Calculated properties

Crystal; Case; Functional; Remark; Adsorption energy before reaction (negative if bound) [eV]; Reaction energy with both reactants and products at infinite separation [eV]; Overall reaction energy at the best site found, separated reactants to separated products [eV]; Energy of the adsorbed products relative to the separated reactants, before desorption [eV]; E_des (product) [eV]
α-cristobalite SiO2(101) with single silanols (one OH per surface Si) at 4.9 per nm²; "reaction O-Ni(acac)* + H2S → O-Ni(SH)* + Hacac (co-reactant's ligand exchange; following O-H* + Ni(acac)2 → O-Ni(acac)* + Hacac; the grafted Ni is bonded to one O and one OH of the surface), surface supercell of 1.63 nm²"; HSE06-D3(BJ)//r²SCAN+rVV10; not checked against measurements; -0.53; 0.80; 0.70; -0.29; 1.09